First-principles data

formula & symmetry & system & theory & result \\
\hline
(110)-oriented Pd$_{8}$Au$_{2}$Te surface & C2/m & 7.8 Å thick layer & OFR2 & work function 4.80 eV \\
Ta$_{2}$Nb$_{4}$CN$_{5}$ & C2/m & neutral carbon antisite on the nitrogen site (CN) (next to 5 Nb and 1 Ta), pure-element reservoirs, 36-atom supercell & PET-MAD-S 1.6 (machine-learned potential) & defect formation energy 1.27 eV \\